First-principles data

formula & symmetry & system & theory & result & observed \\
\hline
potassium telluride (K$_2$Te$_3$) & Pnma, no. 62 & - & r2SCAN+rVV10 & ρ 4.16 g/cm³; formation energy ΔE$_{cp}$ relative to the most competing phases -29 meV per atom; cohesive energy per atom 2.73 eV/atom & - \\
Ga$_2$GeN$_4$Zn & I$\bar{4}$2m, no. 121 & - & DFT-r2SCAN & ρ 6.10 g/cm³; formation energy ΔE$_{cp}$ relative to the most competing phases 6 meV per atom; cohesive energy per atom 4.26 eV/atom & - \\
TaPt3 & Pm-3m & no spin & DFT-r2SCAN & ρ 20.32 g/cm³; cohesive energy per atom 6.82 eV/atom; total density of states (TDOS) at E$_F$ 1.305 per eV per atom & - \\
VCo2B4 & Immm & - & r2SCAN+rVV10 & ρ 6.58 g/cm³; formation energy ΔE$_{cp}$ relative to the most competing phases -4 meV per atom; cohesive energy per atom 6.26 eV/atom; total density of states (TDOS) at E$_F$ 0.30 per eV per atom & - \\
AsF$_5$Sr & Pbcm, no. 57 & - & DFT-r2SCAN & ρ 4.12 g/cm³; formation energy ΔE$_{cp}$ relative to the most competing phases 28 meV per atom; cohesive energy per atom 4.38 eV/atom & - \\
samarium vanadium antimonide (SmVSb$_3$) & Pbcm, no. 57 & - & DFT-PBEsol & ρ 7.99 g/cm³; formation energy ΔE$_{cp}$ relative to the most competing phases -2 meV per atom; total density of states (TDOS) at E$_F$ 0.52 per eV per atom & - \\
BaPtI6 & C2/c & - & DFT-r2SCAN & ρ 5.57 g/cm³; formation energy ΔE$_{cp}$ relative to the most competing phases -10 meV per atom; cohesive energy per atom 2.81 eV/atom & - \\
rock salt CoH & - & - & OFR2 & ρ 8.14 g/cm³; total density of states (TDOS) at E$_F$ 0.53 per eV per atom & - \\
B$_2$F$_8$V & C2/m, no. 12 & - & r2SCAN+U+rVV10 & ρ 2.96 g/cm³; formation energy ΔE$_{cp}$ relative to the most competing phases 37 meV per atom & - \\
strontium cadmium oxide (Sr$_3$CdO$_4$) & Pm$\bar{3}$m, no. 221 & - & DFT-r2SCAN & ρ 5.66 g/cm³; formation energy ΔE$_{cp}$ relative to the most competing phases 38 meV per atom & - \\
Sr$_2$PdGa intermetallic & R3m, no. 160 & - & r2SCAN+rVV10 & ρ 4.38 g/cm³; formation energy ΔE$_{cp}$ relative to the most competing phases 24 meV per atom; cohesive energy per atom 3.39 eV/atom; total density of states (TDOS) at E$_F$ 0.88 per eV per atom & - \\
CoNi3 & P63/mmc & - & DFT-r2SCAN & ρ 9.21 g/cm³; formation energy ΔE$_{cp}$ relative to the most competing phases 37 meV per atom; cohesive energy per atom 4.65 eV/atom; total density of states (TDOS) at E$_F$ 1.29 per eV per atom & - \\
Ba4Sr2Y3Sb3O18 & P1 & - & DFT-r2SCAN & ρ 6.19 g/cm³; formation energy ΔE$_{cp}$ relative to the most competing phases 12 meV per atom; cohesive energy per atom 5.70 eV/atom & - \\
calcium iron oxide (CaFeO$_3$) & Pnma, no. 62 & - & DFT-r2SCAN & ρ 4.54 g/cm³; formation energy ΔE$_{cp}$ relative to the most competing phases -27 meV per atom; cohesive energy per atom 5.33 eV/atom; total density of states (TDOS) at E$_F$ 0.18 per eV per atom & - \\
rock salt SbY & Fm$\bar{3}$m, no. 225 & - & DFT-r2SCAN & ρ 5.84 g/cm³; formation energy ΔE$_{cp}$ relative to the most competing phases -269 meV per atom; cohesive energy per atom 4.73 eV/atom; total density of states (TDOS) at E$_F$ 0.11 per eV per atom & density 5.97 g/cm³ (cubic), cohesive energy 911 kJ/mol (heats of formation) \\
copper sulfide (Cu$_5$S$_4$) & I$\bar{4}$2m, no. 121 & - & DFT-r2SCAN & ρ 5.03 g/cm³; formation energy ΔE$_{cp}$ relative to the most competing phases 5 meV per atom; cohesive energy per atom 3.75 eV/atom; total density of states (TDOS) at E$_F$ 0.65 per eV per atom & - \\
CoGa$_2$ intermetallic & P4/mmm, no. 123 & - & DFT-r2SCAN & ρ 7.52 g/cm³; formation energy ΔE$_{cp}$ relative to the most competing phases -16 meV per atom; cohesive energy per atom 3.67 eV/atom; total density of states (TDOS) at E$_F$ 0.52 per eV per atom & - \\
CoBe$_3$ intermetallic & I4/mmm, no. 139 & - & DFT-r2SCAN & ρ 4.29 g/cm³; formation energy ΔE$_{cp}$ relative to the most competing phases -42 meV per atom; cohesive energy per atom 4.25 eV/atom; total density of states (TDOS) at E$_F$ 0.10 per eV per atom & - \\
Mo3 Rb1 S3 & P6_3/m, no. 176 & - & DFT-r2SCAN & ρ 4.91 g/cm³; formation energy ΔE$_{cp}$ relative to the most competing phases -44 meV per atom; cohesive energy per atom 4.74 eV/atom & - \\
Co$_5$Al$_6$ intermetallic & Immm, no. 71 & - & DFT-r2SCAN & ρ 5.65 g/cm³; formation energy ΔE$_{cp}$ relative to the most competing phases 47 meV per atom; cohesive energy per atom 4.57 eV/atom; total density of states (TDOS) at E$_F$ 0.31 per eV per atom & - \\
titanium tin oxide (TiSn$_9$O$_{20}$) & C2/m, no. 12 & - & DFT-r2SCAN & ρ 6.66 g/cm³; formation energy ΔE$_{cp}$ relative to the most competing phases 11 meV per atom; cohesive energy per atom 4.99 eV/atom & - \\
2H-MoSe2 & P63/mmc & - & r2SCAN+rVV10 & ρ 6.81 g/cm³; formation energy ΔE$_{cp}$ relative to the most competing phases -236 meV per atom; cohesive energy per atom 4.56 eV/atom & density 6.9806 g/cm³ (hexagonal, single crystal), cohesive energy 4.55 eV per atom (heats of formation) \\
Al$_2$Ba$_5$O$_{13}$Y$_2$Zr & P6$_3$/mmc, no. 194 & - & DFT-r2SCAN & ρ 5.22 g/cm³; formation energy ΔE$_{cp}$ relative to the most competing phases 15 meV per atom; cohesive energy per atom 6.36 eV/atom & - \\
Ga2VSe4 & P-3m1 & - & r2SCAN+rVV10 & ρ 5.14 g/cm³; formation energy ΔE$_{cp}$ relative to the most competing phases -1 meV per atom; cohesive energy per atom 3.93 eV/atom & - \\